Calculated properties

scalar-relativistic Hartree-Fock run on pair of neutral Ga and Os atoms in vacuum, lowest electronic state found, relative to the separate atoms (remark: not checked against measurements) finished: V(r = 0.35 Å) = 8167.2 eV, V(r = 0.4 Å) = 5543.8 eV, V(r = 0.45 Å) = 3898.3 eV, V(r = 0.5 Å) = 2804.2 eV, V(r = 0.6 Å) = 1474.3 eV, V(r = 0.7 Å) = 804.6 eV
DFT (r2SCAN) run on one H sitting in an O vacancy of amorphous In-Ga oxide having In:Ga = 1:2, charge +1, with H bonded to Ga at 1.64 Å, In at 1.96 Å, and 2.54 Å from the nearest O (remark: a learned potential made the glass; this method's wavenumbers just missed their lab check) finished: highest hydrogen mode frequency, harmonic = 1795 cm⁻¹, Bader charge on H = -0.47 e
r2SCAN+rVV10 run on wz-AlN:Ca,Ta with 16.7% Ca and 8.33% Ta as percentages of all cation sites, stress-free, one quasi-random Al36Ca8Ta4N48 cell finished: ECN of Al = 3.9, average bond distance of Al to its bonded neighbors = 1.904 Å, ECN of Ca = 4.0, average bond distance of Ca to its bonded neighbors = 2.254 Å, ECN of Ta = 3.9, average bond distance of Ta to its bonded neighbors = 1.949 Å
HSE06-D3(BJ)//r2SCAN+rVV10 run on hydroxylated monoclinic ZrO2(-111), with 4.5 bridging OH per nm², reaction O-H* + MoCl5 → O-MoCl4* + HCl at a full inhibitor layer of aniline (bound by aniline + OH* → C6H6N* + H2O; 2.3 per nm²), less one molecule per cell,, 1.33 nm² cell (remark: not checked against measurements) finished: reaction energy from the separated reactants to the adsorbed products = -3.35 eV, reaction energy from the separated reactants to the separated products = -2.78 eV
scalar-relativistic PBE0 run on pair of neutral Ne and Sc atoms in vacuum, lowest electronic state found, classical scattering by the repulsive part of the potential, by centre-of-mass energy (remark: not checked against measurements) finished: σ_MT(E = 100 eV) = 2.57 Å², σ_MT(E = 300 eV) = 1.37 Å², σ_MT(E = 1000 eV) = 0.654 Å², σ_MT(E = 3000 eV) = 0.271 Å²
r2SCAN+rVV10//rev-vdW-DF2 run on reaction MoCpN* → Mo(Cp)* + N* on Mo(111) (remark: the same calculation in rev-vdW-DF2 missed its lab check) finished: intrinsic activation energy of the surface step, from the adsorbed reactant = 0.87 eV
RPBE//r2SCAN+rVV10 run on H-passivated AlN(0001) (2×2) surface with N adatoms, reaction SiH4(g) + H* → SiH3* + H2(g) (exchange with a surface group; the molecule's H atom bonds to the surface group's H atom, and the rest of the molecule stays on the surface) at a surface N adatom, 1.00 nm² cell (remark: not checked against measurements; the product isn't quite the equation's) finished: reaction energy ΔE, separated reactants → adsorbed products (before desorption) = 2.50 eV
DFT (r2SCAN) run on polar orthorhombic (Pca21) Hf0.5Zr0.5O2 with Ca on 3.12% of the cation sites and compensating vacancies on 1.56% of the O sites, (001) film at +2% biaxial strain, one quasi-random Zr16Hf15CaO63 cell, single domain, axis 1 the long one and 3 along the polarization as counted from fluorite (remark: not checked against measurements) finished: e33 = -1.96 C/m2, e31 = -3.25 C/m2, e32 = -2.05 C/m2, e15 = -0.62 C/m2, e24 = 0.41 C/m2
r2SCAN+rVV10 run on (111) CaF2, ligand transfer F* + AlCl(CH3)2 → Cl* + AlF(CH3)2, which hands Cl to a top Ca atom (originally bonded to 7 F), 1.52 nm² cell finished: ΔE_ZPE for the barrier measured from the adsorbed state = 0.00 eV, ZPE correction to the transition-state energy (vs. separated reactants) = 0.06 eV, ZPE contribution to the adsorption energy of the unreacted adsorbed state = 0.05 eV, difference in zero-point vibrational energy between the separated products and the separated reactants = 0.00 eV
RPBE on rescaled r2SCAN geometries run on TiSi (titanium monosilicide) (space group Pnma), bound N–vacancy pair, with the vacancy on the Si site,, N next to 5 Ti (remark: not checked against measurements) finished: vacancy trapping energy of interstitial nitrogen neglecting zero-point energy (positive when trapping is favorable) = 2.38 eV, vacancy trap binding energy for the nitrogen interstitial (attraction positive, r2SCAN ZPVE included) = 2.38 eV
r2SCAN-D4//ωB97X-D3(BJ) run on the gas-phase dissociative electron attachment e⁻ + MoSCl4 → MoCl4⁻ + S (remark: not checked against measurements) finished: thermodynamic threshold (T = 0 K) = 0.58 eV
ωB97M-V//ωB97X-D3(BJ) run on gas-phase dissociation ZnCl(hfac) → Zn(hfac) + Cl, hfac: hexafluoroacetylacetonato (remark: not checked against measurements) finished: BDE at 0 K = 4.47 eV
ωB97M-V/C-PCM//B3LYP-D4 run on oxidation of the In–N bond in the InN cluster model In(OH)2(H2O)-NH2 by Br2 in aqueous solution, 3 further explicit waters, etchant at 1 mol/L, multistep oxidation (remark: this method missed its lab check; no saddle was found, so a constrained structure stands in for it; includes the metal's uptake of water; the metal may hold too few waters) finished: Gibbs free energy of the first transition state (N-Br bond formation) relative to the separated reactants at 25 °C = 51.5 kJ mol⁻¹
ωB97M-V//ωB97X-D3(BJ) run on gas-phase dissociation iPrOH → iPr + OH, parent molecule: isopropanol (remark: not checked against measurements) finished: BDE at 0 K = 4.00 eV
DD-r2SCAN run on zinc-blende InP (space group F-43m), O on P's site next to interstitial H, in its lowest form at each charge finished: minimum eigenvalue of the elastic dipole tensor P(q = +2), electron chemical potential at the VBM (positive for a defect that expands the host) = 2.0 eV, intermediate principal double-force moment of the defect (elastic dipole, positive = expansive), charge +2, Fermi level at the top of the valence band = 5.9 eV, largest principal value of the elastic dipole tensor in charge state +2 with the Fermi level at the VBM (positive for lattice expansion) = 7.4 eV
harmonic transition-state theory on RPBE//rev-vdW-DF2 run on the reaction AlH(Cp)* → Al(Cp)* + H* on Al/Sc-terminated Al3Sc(111) finished: base-10 logarithm of the forward reaction rate constant in s⁻¹ at 200 °C = 11.5, base-10 logarithm of the forward reaction rate constant in s⁻¹ at 300 °C = 11.8, base-10 logarithm of the forward reaction rate constant in s⁻¹ at 400 °C = 12.1, common logarithm of the rate constant of the back reaction in s⁻¹ per site, at 300 °C and unit coverages = 9.4